According to r2SCAN+rVV10//rev-vdW-DF2, H2 adsorbed on Ru(0001) precovered with 1.3 chd per nm² (1.59 nm² cell, chd: 1,3-cyclohexadiene) (remark: the same calculation in rev-vdW-DF2 missed its lab check on clean surfaces; it may split as it lands; the search may have missed a lower arrangement of the layer; the clean surface's cell may differ in width) has a shift in adsorption energy vs. the clean surface (positive if weaker) of 0.04 eV.